LDA gives perovskite SrHfO<sub>3</sub> with 1 Mg and 2 Nb both substituting for Hf per 8 formula units (lowest arrangement found, stress-free, space group P-1, pseudocubic axes a ≤ b ≤ c, single domain at 0 K and fixed strain) (remark: the same calculation in r2SCAN+rVV10 missed its lab check) a mean static permittivity of 34.2, a static permittivity along a of 34.9, a static permittivity along b of 35.9 and a static permittivity along c of 31.8.